DFT results

At the r2SCAN+rVV10 level, a neutral B interstitial in Fe2Pt3Ni3 in Pmmm (32-atom cell, from the pure elements) (remark: doubtful: it includes the strain energy of another functional's geometry) shows an E$_{form}$ of 0.86 eV.
According to PET-OMat-S (machine-learned potential), the neutral gold vacancy (8-fold site) in Sr$_4$Au$_3$Bi in No. 139 (32 atoms per supercell, pure elements as reference) has an E$_{form}$ of 1.39 eV.